DFT results

Calculations on Ti3Nb3Rh4Cu4Al2 (Fmm2) with mBEEF yield a theoretical E$_{gap}$ of 0.00 eV.
With DFT-HSE06, we obtain for the (001) face of strontium nitride fluoride (Sr$_{2}$NF) (Fd$\bar{3}$m, cubic) (7.9 Å thick film) a theoretical E$_{gap}$ of 1.58 eV.